Simulation summary

transition state for the gas-phase ligand-exchange reaction GeCl2(CH3)2 + Al(CH3)3 → GeCl(CH3)3 + Al(CH3)2Cl, reaction path with spin multiplicity 1 / ωB97X-D3(BJ) / r(Ge–Cl) for the bond being broken: 2.39 Å / Mayer bond order (MBO) of the Ge–Cl bond being broken: 0.57 / r(Al–C) for the bond being broken: 2.03 Å / Mayer bond order (MBO) of the Al–C bond being broken: 0.78 / r_Ge–C (forming bond): 2.65 Å / Mayer bond order of the forming Ge-C bond: 0.31
protonolysis reaction GeCl4(g) + CH3SH(g) → GeCl3SCH3(g) + HCl(g) / ωB97X-D3(BJ) / first reactant's reacting Ge–Cl bond length: 2.11 Å / Ge–Cl Mayer bond order in the first reactant (reacting bond): 1.12 / net charge on the Ge atom in reactant 1 by Hirshfeld partitioning: 0.42 e / H–S bond length (reacting bond, second reactant): 1.34 Å / Mayer bond order (MBO) of the reactive H–S bond in the second reactant: 0.98
GeCl4 + (CH3)3CNH2 → GeCl3NHC(CH3)3 + HCl TS (protolysis, gas phase), reaction path with spin multiplicity 1 / ωB97X-D3(BJ) / r(Ge–Cl) for the bond being broken: 3.11 Å / Mayer bond order (MBO) of the Ge–Cl bond being broken: 0.23 / r(H–N) for the bond being broken: 1.12 Å / Mayer bond order (MBO) of the H–N bond being broken: 0.66 / r_Ge–N (forming bond): 1.91 Å / Mayer bond order of the forming Ge-N bond: 0.81